{"formula": "AgCo3 (11-20) surface", "sg": "P-6m2", "case": "film 7.7 angstroms in thickness", "xc": "PBEsol", "E_vac − E_F [eV]": 4.4}